DFT results

compound  space group  case  theory  remark  result  measured
Sc8GeAs5  I-4  Nb substitutional on Sc (Nb_Sc) (site 2 of 2), 1 out of 16  DFT-r2SCAN  -  cell parameter a 8.149 angstrom; c-axis length 8.137 angstrom; mean dopant-site bond length (CN = 9) 2.886 angstrom; volume change per atom -1.011 %  -
GaNa2I3  C2/m  Te substitutional on I (Te_I) (site 1 of 2), 1 out of 15  DFT-HSE06  -  cell parameter a 7.925 angstrom; lattice parameter b 13.89 angstrom; c-axis length 4.625 angstrom; mean dopant-site bond length (CN = 6) 3.096 angstrom; volume change per atom -2.192 %  -
MoMgN2  P6_3/mmc  W substitutional on Mo (W_Mo), 1 out of 8  DFT-r2SCAN  -  cell parameter a 2.910 angstrom; c-axis length 10.53 angstrom; mean dopant-site bond length (CN = 6) 2.108 angstrom; volume change per atom 0.065 %  -
V5RuGa2  P-4m2  -  DFT-r2SCAN  -  cell parameter a 4.711 angstrom; c-axis length 4.794 angstrom  -
barium iron niobate  Fm-3m  -  DFT-HSE06  not the ground state  cell parameter a 8.087 angstrom; theoretical density 6.522 g cm⁻³; mean nearest-neighbour (NN) spacing 2.170 angstrom; average distance d_avg from Ba to the 12 nearest atoms 2.859 angstrom  -
SrHOCl  P6_3mc  -  DFT-HSE06  -  cell parameter a 4.157 angstrom; c-axis length 10.03 angstrom; theoretical density 3.099 g cm⁻³; mean nearest-neighbour (NN) spacing 1.814 angstrom; shortest interatomic contact 0.963 angstrom  -
ordered CdS0.75Se0.25  C2/m  -  DFT-r2SCAN  -  cell parameter a 12.93 angstrom; lattice parameter b 3.898 angstrom; c-axis length 6.756 angstrom; theoretical density 6.191 g cm⁻³; mean nearest-neighbour (NN) spacing 2.718 angstrom; angle between the a and c axes of the conventional cell 100.1 deg  -
Ga6PAs5  Pm  Te substituting for As (site 3 of 5), 1 in 10  DFT-r2SCAN  -  cell parameter a 6.981 angstrom; lattice parameter b 4.033 angstrom; c-axis length 9.874 angstrom; mean dopant-site bond length (CN = 4) 2.688 angstrom; volume change per atom 3.830 %  -
Nb6TaTi  Amm2  Zr substitutional on Nb (Zr_Nb) (site 2 of 4), 1 out of 24  DFT-r2SCAN  -  cell parameter a 4.632 angstrom; lattice parameter b 6.643 angstrom; c-axis length 9.377 angstrom; mean dopant-site bond length (CN = 8) 2.925 angstrom; volume change per atom 0.746 %  -
Cu2Cr3SbS8  R-3m  -  DFT-r2SCAN  -  cell parameter a 7.041 angstrom; c-axis length 17.60 angstrom  -
NiRhLaSi2  I-4m2  Al substitutional on Ni (Al_Ni), 1 out of 5  DFT-r2SCAN  -  cell parameter a 4.116 angstrom; c-axis length 10.15 angstrom; mean dopant-site bond length (CN = 4) 2.522 angstrom; volume change per atom 1.037 %  -
alpha-germanium telluride  R3m  Sn substitutional on Ge (Sn_Ge), 1 out of 27  DFT-r2SCAN  -  cell parameter a 4.197 angstrom; volume change per atom 0.710 %  -
ordered Mg0.2Hg0.8S0.2Te0.8  Imm2  -  DFT-r2SCAN  -  cell parameter a 4.551 angstrom; lattice parameter b 4.574 angstrom; c-axis length 31.52 angstrom; theoretical density 6.929 g cm⁻³; mean nearest-neighbour (NN) spacing 2.741 angstrom; shortest interatomic contact 2.515 angstrom  -
dizirconium silicide  I4/mcm  -  DFT-r2SCAN  -  cell parameter a 6.628 angstrom; c-axis length 5.299 angstrom  a = 6.612 Å (tetragonal)
MnRbI3  P-1  -  DFT-PBEsol  -  cell parameter a 7.423 angstrom; lattice parameter b 7.799 angstrom; c-axis length 8.374 angstrom  -
Sn5Rh3Y2  P2_1  Al substitutional on Sn (Al_Sn) (site 5 of 5), 1 out of 20  DFT-r2SCAN  -  cell parameter a 4.411 angstrom; lattice parameter b 7.184 angstrom; c-axis length 13.35 angstrom; mean dopant-site bond length (CN = 12) 3.026 angstrom; volume change per atom -0.725 %  -